GeSi₃ (space group R3m), (0001) plane strained biaxially by +3% by Tersoff (force field) → lowest optical phonon at the zone centre (negative if imaginary) 136.8 cm⁻¹
gallium(III) nitride, ε_[0001] = +2%, uniaxial by PBEsol → lowest optical phonon at the zone centre (negative if imaginary) 137.0 cm⁻¹, mean electronic relative permittivity 5.946, long-wavelength refractive index (mean over directions) 2.438 [lab value: unstrained GaN (wurtzite, P63mc): electronic permittivity 5.35 (high-frequency), refractive index 2.4 (at 555 nm, 300 K)]
rhombohedral Sb (space group R-3m), +1.2% biaxial strain in the (0001) plane by PET-OMat-S (machine-learned potential) → lowest optical phonon at the zone centre (negative if imaginary) 111.4 cm⁻¹
ZnBeSe₂ (space group P3m1), shear strain of +4.5% between the [1-100] and [0001] directions by PBEsol → lowest optical phonon at the zone centre (negative if imaginary) 70.18 cm⁻¹
NiTiSi₄ (space group Amm2) by MACE-MPA-0 (machine-learned potential) → lowest optical phonon at the zone centre (negative if imaginary) 47.84 cm⁻¹
Al₂PAs (space group R3m) by LDA → lowest optical phonon at the zone centre (negative if imaginary) 85.92 cm⁻¹, mean electronic relative permittivity 8.872
GeSi₇ (space group Pm), shear strain of +4.5% between the [010] and [100] directions by r2SCAN → lowest optical phonon at the zone centre (negative if imaginary) 91.31 cm⁻¹
CdHgZnTe3 (space group Imm2) by LDA → lowest optical phonon at the zone centre (negative if imaginary) 26.65 cm⁻¹